DFT results

Q: What does r2SCAN+rVV10 give for the etch step (*Si)2(*SiH)SiF + HF(g) → (*Si)2SiF2 + *SiH2 (HF breaking the Si-Si dimer bond; doped with As; As in place of a subsurface Si, two bonds from the site) on Si(100)-(2×1), with one H on each dimer atom (1.18 nm² cell) (remark: a state is metallic, and so sensitive to the k-mesh)?
A: The Si-F distance at the transition state (a bond that the reaction forms) is 2.00 Å, the Si-H distance at the transition state (a bond that the reaction forms) is 2.01 Å, the fluorine–hydrogen separation in the transition state for the bond that breaks is 1.03 Å, the TS bond distance of the Si–Si bond cleaved in the reaction is 2.90 Å and the lower bound for the imaginary wavenumber at the transition state is 385 1/cm.

Task: estimate the r2SCAN+rVV10 result for the etch step (*O)SiF3 + HF(g) + NH3(g) → *OH + NH3(g) + SiF4(g) (HF breaking the last Si-O back bond, with NH3 as the proton's relay; once the site has reacted with 2 HF) on α-cristobalite SiO2(101) with 4.9 F per nm² (1.63 nm² cell) (remark: the saddle covers only a later part of the step).
Answer: Si-F distance at the transition state (a bond that the reaction forms) 1.58 Å, N-H distance at the transition state (a bond that the reaction forms) 1.02 Å, O-H distance at the transition state (a bond that the reaction forms) 1.60 Å, fluorine–hydrogen separation in the transition state for the bond that breaks 3.15 Å, nitrogen–hydrogen separation in the transition state for the bond that breaks 1.08 Å and silicon–oxygen separation in the transition state for the bond that breaks 2.34 Å